Zr4SeTe7 (P3m1); rev-vdW-DF2; ρ_calc 6.204 g/cm³; avg. NN distance r_NN 2.885 angstrom; unit-cell edge length a 3.879 angstrom; c 27.47 angstrom; average of the 6 shortest interatomic distances from the Zr site 2.896 angstrom
cubic MoTiCa2O6 (Fm-3m); PBE; ρ_calc 4.405 g/cm³; avg. NN distance r_NN 2.121 angstrom; unit-cell edge length a 7.843 angstrom; average of the 12 shortest interatomic distances from the Ca site 2.773 angstrom
ReVS3Te (Pmn21); PBE+D3(BJ); ρ_calc 6.990 g/cm³; avg. NN distance r_NN 2.400 angstrom; unit-cell edge length a 3.183 angstrom; b-axis length 5.500 angstrom; c 12.51 angstrom; average of the 4 shortest interatomic distances from the Re site 2.367 angstrom
orthorhombic MoS3 (Imma); PBEsol; ρ_calc 4.291 g/cm³; avg. NN distance r_NN 2.230 angstrom; unit-cell edge length a 6.793 angstrom; b-axis length 7.999 angstrom; c 5.474 angstrom; S-site bond distance averaged over the first neighbor shell 2.230 angstrom
Li6LaYP4 (P2/m); PBE; ρ_calc 3.216 g/cm³; avg. NN distance r_NN 2.578 angstrom; unit-cell edge length a 6.742 angstrom; b-axis length 4.172 angstrom; c 7.221 angstrom; cell angle beta (conventional cell) 90.05 degrees
BaCaNb2O6 (P4/mmm); PBEsol; ρ_calc 5.842 g/cm³; avg. NN distance r_NN 2.165 angstrom; unit-cell edge length a 4.031 angstrom; c 8.032 angstrom; average of the 6 shortest interatomic distances from the Nb site 2.013 angstrom
MgPb5Se3Te3 (P3m1); PBEsol; ρ_calc 6.104 g/cm³; avg. NN distance r_NN 2.885 angstrom; unit-cell edge length a 4.350 angstrom; c 27.89 angstrom; average of the 4 shortest interatomic distances from the Pb site 3.047 angstrom
rhombohedral Pb2Pt2YGd (R3m); PBEsol; ρ_calc 11.74 g/cm³; avg. NN distance r_NN 2.880 angstrom; unit-cell edge length a 4.724 angstrom; c 23.08 angstrom; average of the 4 shortest interatomic distances from the Pb site 2.890 angstrom
trigonal ReTaS3Te (P3m1); r²SCAN+rVV10; ρ_calc 8.227 g/cm³; avg. NN distance r_NN 2.482 angstrom; unit-cell edge length a 3.326 angstrom; c 12.45 angstrom; average of the 6 shortest interatomic distances from the Re site 2.554 angstrom
monoclinic Al3YO6 (C2/m); PBE; ρ_calc 3.780 g/cm³; avg. NN distance r_NN 1.845 angstrom; unit-cell edge length a 10.78 angstrom; b-axis length 3.287 angstrom; c 6.934 angstrom; cell angle beta (conventional cell) 108.1 degrees
trigonal In2ScBN4 (P3m1); PBEsol; ρ_calc 5.489 g/cm³; avg. NN distance r_NN 1.920 angstrom; unit-cell edge length a 3.335 angstrom; c 10.72 angstrom; average of the 4 shortest interatomic distances from the B site 1.860 angstrom
monoclinic Ni3RuGe2Si2 (Pm); PBEsol; ρ_calc 7.728 g/cm³; avg. NN distance r_NN 2.332 angstrom; unit-cell edge length a 5.487 angstrom; b-axis length 3.102 angstrom; c 6.041 angstrom; cell angle beta (conventional cell) 90.07 degrees
monoclinic TiCl4 (P2/c); PBE+D3(BJ); ρ_calc 2.541 g/cm³; avg. NN distance r_NN 2.256 angstrom; unit-cell edge length a 6.107 angstrom; b-axis length 7.216 angstrom; c 5.911 angstrom; cell angle beta (conventional cell) 107.8 degrees [experiment: TiCl4 (P21/c): density 2.06 g/cm³ (solid state)]
perovskite AlTi3N; PBE; ρ_calc 4.358 g/cm³; avg. NN distance r_NN 2.235 angstrom; unit-cell edge length a 4.128 angstrom; average of the 6 shortest interatomic distances from the N site 2.064 angstrom [experiment: a = 4.11 Å (cubic antiperovskite)]
rhombohedral MoV2TaSe6 (R3); PBE; ρ_calc 7.094 g/cm³; avg. NN distance r_NN 2.534 angstrom; unit-cell edge length a 6.242 angstrom; c 17.74 angstrom; average of the 4 shortest interatomic distances from the Se site 2.562 angstrom
tetragonal CuPtTa2 (P4/mmm); PBE; ρ_calc 15.92 g/cm³; avg. NN distance r_NN 2.756 angstrom; unit-cell edge length a 3.411 angstrom; c 5.564 angstrom; average of the 14 shortest interatomic distances from the Ta site 2.963 angstrom
cubic Pt4C (Pm-3m); PBE; ρ_calc 18.23 g/cm³; avg. NN distance r_NN 2.254 angstrom; unit-cell edge length a 4.164 angstrom; Pt-site bond distance averaged over the first neighbor shell 2.657 angstrom
tetragonal SnS2 (I-42d); PBE+D3(BJ); ρ_calc 3.812 g/cm³; avg. NN distance r_NN 2.424 angstrom; unit-cell edge length a 5.511 angstrom; c 10.49 angstrom; shortest Sn–X distance (X any atom) 2.424 angstrom [experiment: SnS2 (hexagonal, P-3m1): density 4.5 g/cm³]
tetragonal SnTaBa2O6 (P4/mmm); PBEsol; ρ_calc 7.671 g/cm³; avg. NN distance r_NN 2.209 angstrom; unit-cell edge length a 4.149 angstrom; c 8.430 angstrom; average of the 6 shortest interatomic distances from the Ta site 2.035 angstrom
orthorhombic NbVSe4 (Cmmm); PBEsol; ρ_calc 6.013 g/cm³; avg. NN distance r_NN 2.456 angstrom; unit-cell edge length a 8.668 angstrom; b-axis length 8.734 angstrom; c 3.354 angstrom; average of the 3 shortest interatomic distances from the Se site 2.492 angstrom
orthorhombic CoRu2Mn (Imm2); PBE; ρ_calc 10.21 g/cm³; avg. NN distance r_NN 2.475 angstrom; unit-cell edge length a 2.924 angstrom; b-axis length 4.196 angstrom; c 8.377 angstrom; average of the 8 shortest interatomic distances from the Ru site 2.595 angstrom
tetragonal InSc2BN4 (P4/mmm); PBEsol; ρ_calc 5.061 g/cm³; avg. NN distance r_NN 1.841 angstrom; unit-cell edge length a 3.242 angstrom; c 8.477 angstrom; average of the 6 shortest interatomic distances from the B site 2.038 angstrom
hexagonal GaSc5N6 (P-6m2); PBEsol; ρ_calc 4.093 g/cm³; avg. NN distance r_NN 2.108 angstrom; unit-cell edge length a 3.652 angstrom; c 13.30 angstrom; average of the 4 shortest interatomic distances from the Sc site 2.131 angstrom
TaVO5 (Pmc21); r²SCAN; ρ_calc 4.845 g/cm³; avg. NN distance r_NN 1.782 angstrom; unit-cell edge length a 3.414 angstrom; b-axis length 5.154 angstrom; c 12.15 angstrom; average of the 5 shortest interatomic distances from the V site 1.808 angstrom